Computed values

crystal	case	theory	H-C distance at the transition state (a bond that the reaction forms) [Å]	Mn-N distance at the transition state (a bond that the reaction forms) [Å]	N-H distance at the transition state (a bond that the reaction breaks) [Å]	Mn-C distance at the transition state (a bond that the reaction breaks, shortest of 5) [Å]	Mn-C distance at the transition state (a bond that the reaction breaks, longest of 5) [Å]	lower bound on the transition state's imaginary frequency [cm-1]
α-cristobalite SiO2(101) with 4.9 single silanols per nm²	reaction O-Mn(EtCp)* + NH3 → O-Mn(NH2)* + EtCpH (co-reactant's ligand exchange; following O-H* + Mn(EtCp)2 → O-Mn(EtCp)* + EtCpH; the grafted Mn is bonded to one O and one OH of the surface), 1.63 nm² cell	r2SCAN+rVV10	1.32	2.06	1.47	2.39	3.38	966